When the (110) surface of BaLaBS4 in P21/m (ending in B over half a plane of S and S, from the bulk band edges) is calculated with DFT-HSE06, the electron affinity is 3.35 eV.
We ran r2SCAN+rVV10 on the (101) surface of Ga4SnSb2Se in I-42m (ending in Sb over Ga and Sn, from the bulk band edges) and found that its electron affinity is 4.37 eV.
When the (001) surface of Sr4Bi2O in I4/mmm (ending in Sr over Bi, from the bulk band edges) is calculated with DFT-HSE06, the electron affinity is 2.46 eV.
We ran DFT-HSE06 on rhombohedral antimony triiodide(10-11) (outermost layer I, subsurface I and Sb, from the bulk band edges) and found that its electron affinity is 3.83 eV.
When the (512) surface of Ba3SrCa2Te6 in C2/m (ending in Ba2SrCaTe4 (out of Ba3SrCa2Te6) over Ba3SrCa2Te6, from the bulk band edges) is calculated with r2SCAN+rVV10, the electron affinity is 2.71 eV.
When the (11-1) surface of Cu2Ga2Se3S in C2 (ending in CuGaSeS over GaSe2, from the bulk band edges) is calculated with DFT-r2SCAN, the electron affinity is 4.42 eV.
We ran r2SCAN+rVV10 on KAlTe2(110) in I4/mcm (outermost layer a half layer of K, subsurface Te, from the bulk band edges) and found that its electron affinity is 1.32 eV.
When mercury(II) cyanamide(011) in P21/c (outermost layer Hg, subsurface N, C and N, from the bulk band edges) is calculated with DFT-HSE06, the electron affinity is 3.15 eV.
When pyrochlore lutetium titanate(100) (outermost layer a half layer of Lu2Ti2, subsurface O, from the bulk band edges) is calculated with DFT-HSE06, the electron affinity is -0.48 eV.
We ran DFT-HSE06 on TiNbSbO6(001) in P-1 (outermost layer a half layer of Sb, subsurface 2 O, from the bulk band edges) and found that its electron affinity is 2.98 eV.
We ran DFT-r2SCAN on the (10-10) surface of La3AlTiS7 in P63 (ending in S over S and La, from the bulk band edges) and found that its electron affinity is 4.04 eV.
We ran r2SCAN+rVV10 on ZnIn2SnAs4(101) in I-42m (outermost layer a half layer of Zn, subsurface As, from the bulk band edges) and found that its electron affinity is 4.79 eV.
When YCu7O12(110) in Im-3 (outermost layer a half layer of O, subsurface 2 O and O, from the bulk band edges) is calculated with DFT-HSE06, the electron affinity is 5.72 eV.
When ottemannite tin sesquisulfide(101) (outermost layer Sn, subsurface a half layer of S and 2 S, from the bulk band edges) is calculated with DFT-HSE06, the electron affinity is 3.80 eV. In the lab, Sn2S3 (Pnma) shows an electron affinity of 3.56 eV (single crystal, 300 K, XPS and IPES).
When the (110) surface of Sr6Pt(CN2)2N3 in P21212 (ending in 2 Sr over N, C, Sr, N, 2 N, N, Sr, C, N, 2 Sr, Sr, N, Sr, N and 2 N, from the bulk band edges) is calculated with DFT-r2SCAN, the electron affinity is 2.34 eV.
We ran DFT-r2SCAN on the (11-1) surface of Mg2PdF8 in C2/m (ending in F over F, from the bulk band edges) and found that its electron affinity is 7.83 eV.